DFT results

ordered Si₀.₅Ge₀.₅O₂ [P1, no. 1], at a pressure of 4 GPa by DFT (PBEsol) (remark: without LO-TO splitting) => ω_max(Γ) 1088 cm^-1
As3 Ga5 In2 N4 [Cm, no. 8] by r2SCAN meta-GGA (remark: without LO-TO splitting) => ω_max(Γ) 612 cm^-1
HgCd4SeTe4 [R3m], +0.75% biaxial strain in the (0001) plane by r2SCAN meta-GGA (remark: without LO-TO splitting) => ω_max(Γ) 180 cm^-1
C1 Nb2 Si2 Sr1 [P4/mmm, no. 123] by SOGGA11 (remark: without LO-TO splitting) => ω_max(Γ) 559 cm^-1
CuAl2-type Ta₂Ni [I4/mcm, no. 140], (001) plane strained biaxially by +3%, remaining dimensions unchanged by PET-MAD-S 1.6 (machine-learned potential) (remark: without LO-TO splitting) => ω_max(Γ) 305 cm^-1
W (wolfram) [Pm-3n, no. 223], +1.2% (110) biaxial strain by HSE06 hybrid DFT (remark: without LO-TO splitting) => ω_max(Γ) 245 cm^-1
Mo1 S1 Te1 [P-6m2, no. 187] by rVV10 (remark: without LO-TO splitting) => ω_max(Γ) 407 cm^-1
Mg2CuZnO4 [Pmm2] by r2SCAN+rVV10 (remark: without LO-TO splitting) => ω_max(Γ) 717 cm^-1
Cd1 Hg1 Te4 Zn2 [Pm, no. 6] by DFT (PBEsol) (remark: without LO-TO splitting) => ω_max(Γ) 180 cm^-1
MgCdSTe [P3m1], +0.5% uniaxial strain along [0001] by r2SCAN meta-GGA (remark: without LO-TO splitting) => ω_max(Γ) 343 cm^-1
Ba1 F6 Li1 Zn1 [P312, no. 149] by r2SCAN meta-GGA (remark: without LO-TO splitting) => ω_max(Γ) 457 cm^-1
Al4 As4 Ga2 N1 P1 [Cm, no. 8], shear strain of +4.5% between the [001] and [010] directions by GFN1-xTB (tight binding) (remark: without LO-TO splitting) => ω_max(Γ) 457 cm^-1